[DD-PBE0 on HSE06 geometries] HfO2 (Pca21), Si on Hf's site, charge +1, spin 1/2, about C1 symmetry, nucleus: O with 3 Hf at 2.00 to 2.22 Å, 2.84 Å from the atom with the most spin (remark: the electron may be partly the host's own): a_iso(¹⁷O) = -5.24 MHz, anisotropic part b of the ¹⁷O hyperfine interaction (A∥ = a_iso + 2b) = -4.92 MHz, ¹⁷O NQCC = 1.77 MHz, spin density integrated over the atom's Voronoi cell = 0.027 electrons
[hybrid DFT (HSE06)] alpha-quartz SiO2 (P3221), Mg on Si's site next to interstitial H, charge 0, spin 1/2, about C1 symmetry, nucleus: O with 2 Si at 1.61 Å, 2.62 Å from the atom with the most spin: a_iso(¹⁷O) = -6.22 MHz, anisotropic part b of the ¹⁷O hyperfine interaction (A∥ = a_iso + 2b) = -2.49 MHz, ¹⁷O NQCC = -5.28 MHz, electric field gradient asymmetry parameter = 0.23, spin density integrated over the atom's Voronoi cell = 0.013 electrons, site-projected net spin of s character (PAW sphere) = 0.001 electrons
[r2SCAN on HSE06 geometries] corundum (aluminium oxide), Ge_Al defect, charge 0, spin 1/2, about C3 symmetry, nucleus: O with 4 Al at 1.84 to 1.99 Å, 4.18 Å from the atom with the most spin, mean of 3 alike (remark: this charge is never the stable one; in a test radical the isotropic part was over 25% off the all-electron value): a_iso(¹⁷O) = -6.53 MHz, anisotropic part b of the ¹⁷O hyperfine interaction (A∥ = a_iso + 2b) = -0.89 MHz
[PBEsol on HSE06 geometries] m-zirconium oxide, Va_O–C_O center, charge -1, spin 1/2, on the O site with 4 Zr at a mean 2.21 Å and the O site with 3 Zr at a mean 2.09 Å, about C1 symmetry, nucleus: O with 3 Zr at 2.05 to 2.16 Å, 3.6 Å from the atom with the most spin: a_iso(¹⁷O) = -7.40 MHz, anisotropic part b of the ¹⁷O hyperfine interaction (A∥ = a_iso + 2b) = -1.92 MHz, ¹⁷O NQCC = 0.76 MHz, spin density integrated over the atom's Voronoi cell = 0.034 electrons
[DD-PBE0 on HSE06 geometries] InGaZnO4 (P2/m), Hf on In's site next to interstitial O, Ga and Zn ordered in rows, charge 0, spin 1/2, on the In site with 6 O at a mean 2.19 Å, about Cs symmetry, nucleus: O with 1 Zn at 1.98 Å and 3 In at 2.09 to 2.21 Å, 2.51 Å from the atom with the most spin, mean of 2 alike (remark: this charge is never the stable one): a_iso(¹⁷O) = -13.8 MHz, anisotropic part b of the ¹⁷O hyperfine interaction (A∥ = a_iso + 2b) = -5.01 MHz, ¹⁷O NQCC = 1.36 MHz, spin density integrated over the atom's Voronoi cell = 0.028 electrons
[hybrid DFT (HSE06)] β-gallia, N_O–F_O center, charge +1, spin 1/2, on the O site with 3 Ga at a mean 1.91 Å and the O site with 3 Ga at a mean 1.87 Å, about C1 symmetry, nucleus: O with 3 Ga at 1.80 to 1.97 Å, 2.88 Å from the atom with the most spin: a_iso(¹⁷O) = -7.41 MHz, anisotropic part b of the ¹⁷O hyperfine interaction (A∥ = a_iso + 2b) = -4.96 MHz, ¹⁷O NQCC = 6.18 MHz, electric field gradient asymmetry parameter = 0.13, spin density integrated over the atom's Voronoi cell = 0.028 electrons, site-projected net spin of s character (PAW sphere) = 0.001 electrons
[hybrid DFT (HSE06)] ZnO (zinc(II) oxide), Pt_Zn defect, charge +1, spin 1/2, about Cs symmetry, nucleus: O with 3 Zn at 1.93 to 2.03 Å and 1 Pt at 2.03 Å, 2.03 Å from the atom with the most spin, mean of 2 alike: a_iso(¹⁷O) = -5.93 MHz, anisotropic part b of the ¹⁷O hyperfine interaction (A∥ = a_iso + 2b) = -8.47 MHz, ¹⁷O NQCC = -3.87 MHz, electric field gradient asymmetry parameter = 0.51, spin density integrated over the atom's Voronoi cell = 0.045 electrons, site-projected net spin of s character (PAW sphere) = 0.001 electrons